DFT results

Task: estimate the GGA-PBE result for BaSnZr₂O₆ (barium tin zirconium oxide) (P4/mmm).
Answer: density ρ 5.966 g/cm^3, average nearest-neighbor distance 2.269 Å, a-axis length 4.207 Å, cell length c 8.406 Å and average Ba-site bond length (12 nearest neighbors) 2.984 Å

Q: What does revPBE+D3(BJ) give for Li₄TeO₅ (P1̄) (remark: doubtful: it includes the strain energy of another functional's geometry)?
A: The E_form is -1.9 eV/atom.

Q: What does GGA-PBEsol give for MgCdZn₂O₄ (magnesium cadmium zinc oxide) (Pm)?
A: The atomic volume is 13 A^3/atom.

Q: What does GGA-PBEsol give for a freestanding sheet of PtSSe (remark: doubtful)?
A: The E_vac − E_CBM is 4.8 eV.

Q: What does GGA-PBEsol give for MgCd₅Se₅Te (Cm)?
A: The E_form is -0.6 eV/atom.

Task: estimate the GGA-PBEsol result for Ba₃SrBi₂O₉ (barium strontium bismuth oxide) (P3̄m1).
Answer: mean density of states in a window of roughly ±0.4 eV centred on EF 0.066 states/eV per atom

Q: What does GGA-PBEsol give for HfTa₂C₃ (hafnium tantalum carbide) (P3̄m1) (-1% [11̄00] uniaxial strain)?
A: The average transverse strain is 0.243 %.

Task: estimate the AM05 result for IrSi₂ (iridium silicide) (Fm3̄m) (under uniaxial strain of +2.4% in the [001] direction, other dimensions fixed).
Answer: mean density of states in a window of roughly ±0.2 eV centred on EF 0.354 states/eV per atom and ⟨vF⟩ 7.870 10⁵ m/s

Task: estimate the MACE-MPA-0 (machine-learned potential) result for MnZnAl₄Te₈ (manganese zinc aluminum telluride) (C2).
Answer: Hill shear modulus 17.99 GPa and E_Hill 45.93 GPa

Task: estimate the GGA-PBE result for the Fe-Co-Pt compound Fe₆CoPt (P4/mmm) (-1% [110] uniaxial strain).
Answer: average transverse strain 0.375 %

Q: What does GGA-PBE give for BaMgPt₆O₈ (barium magnesium platinum oxide) (Pm3̄)?
A: The atomic volume is 13 A^3/atom.

Task: estimate the PET-OMAD-S (machine-learned potential) result for Ga₂Al₄AsPSb₄ (P3m1) ((0001) in-plane biaxial strain of -1.6%).
Answer: atomic volume 26 A^3/atom

Q: What does rev-vdW-DF2 give for Pb₈S₃Se₃Te₂ (Pm)?
A: The average electron effective mass is 0.37 m_e.

Task: estimate the GGA-PBEsol result for half-Heusler IrMnSb ((111) in-plane biaxial strain of +1.5%).
Answer: net magnetic moment μ 1.0 μB per atom
In the lab, unstrained IrMnSb (C1_b half-Heusler, F-43m) shows a saturation moment per atom of 1.27 μB.

Q: What does GGA-PBEsol give for IrMoO₅ (iridium molybdenum oxide) (Amm2) ((001) in-plane biaxial strain of +0.8%)?
A: The distance from oxygen to the furthest atom in its first coordination sphere is 2.044 Å and the lattice strain Δd/d0 of the (001) planes is -0.341 %.

Task: estimate the GGA-PBE result for NiAl₂B₆ (nickel aluminum boride) (R3̄m) (remark: without LO-TO splitting).
Answer: highest-frequency Γ mode without LO–TO splitting 932 cm⁻¹